Calculated properties

C14H20O8 (C2)
functional: r²SCAN+rVV10
energy above the convex hull: 222 meV/atom
cohesive energy: 4.64 eV per atom
D_calc: 1.48 g/cm³